Computed values

L12 Ag3Au (space group Pm-3m)
functional: WC
bulk modulus B: 140 GPa

t-Se, neutral hydrogen at an interstitial site, 27-atom cell, from the pure elements
functional: PET-OMat-S+D3(BJ) (machine-learned potential)
formation enthalpy: 0.77 eV

(10-11)-oriented rhombohedral Ge1 P3 surface (space group #166), 10.3 Å film
functional: PBEsol
average nearest-neighbor distance: 2.284 Å
slab thickness between the outermost nuclei: 7.811 Å
shortest interatomic distance: 2.215 Å

orthorhombic intermetallic Co3CuAg2Sn2 (space group #25)
functional: PBE
mean density of states in a window of roughly ±0.4 eV centred on EF: 0.933 states/eV per atom
spin polarisation near the Fermi level: -52.37 %
largest on-site spin moment: 1.229 μ_B

cubic potassium tantalum bismuth oxide K2TaBiO6 (space group #225)
functional: SevenNet-l3i5 (machine-learned potential)
Hill shear modulus: 86.45 GPa
Hill Young's modulus EH: 211.1 GPa
frequency of the highest optical mode at Γ in the computed cell: 805.6 cm⁻¹
Poisson's ratio (Voigt–Reuss–Hill average): 0.221
vL (polycrystal): 6.023 km s⁻¹
transverse sound velocity vt of the polycrystalline aggregate: 3.604 km s⁻¹

trigonal gallium aluminum arsenide Ga2AlAs3 (space group #156), magnesium-for-gallium substitution (site 3 of 4), 1 in 12
functional: PBE
a-axis lattice constant: 4.062 Å
c-axis lattice parameter: 20.17 Å
⟨d⟩ from the doped site to its 4 NNs: 2.584 Å
relative change in mean atomic volume: 0.722 %

InP3 (space group R-3m), As substituting for P, 8.33% As
functional: r2SCAN
remark: doubtful
mean density of states in a window of roughly ±0.4 eV centred on EF: 0.108 states/eV per atom

(11-20)-oriented hexagonal titanium phosphide TiP surface (space group #194), 6.9 Å film
functional: PBEsol
mean density of states in a window of roughly ±0.2 eV centred on EF: 0.678 states/eV per atom